Simulation summary

| formula | symmetry | case | theory | remark | result |
|---|---|---|---|---|---|
| MgBeSn2P2As2 | P1 | - | HSE06 | - | mean atomic volume 23 A^3/atom |
| Cs2Na2Cd2Te3Se | C2, #5 | - | DD-RSH-CAM | - | calculated smallest direct gap 2.580 eV |
| Ga5Al2P3Sb4 | R3m, #160 | +3% biaxial strain in the (0001) plane | PET-OMAD-S (machine-learned potential) | - | mean atomic volume 26 A^3/atom |
| Pd5AgTe | P4/mmm, #123 | - | HISS | - | mean atomic volume 17 A^3/atom |
| Ge7S2Se2Te3 | R-3m, #166 | - | HSE12 | - | calculated smallest direct gap 0.610 eV |
| Ni2Ge | P63/mmc, #194 | -0.5% biaxial strain in the (11-20) plane | PET-OMat-S (machine-learned potential) | - | mean atomic volume 12 A^3/atom |
| TiNbSe4 | P2/m | -1% biaxial strain in the (001) plane | HSE06+D3(BJ) | - | mean atomic volume 20 A^3/atom |
| Cd2Au3Si | R-3m | - | SevenNet-0 (machine-learned potential) | doubtful: it relaxed to a cell whose proportions differ from the given one's by over 8% | heat of formation -0.2 eV per atom |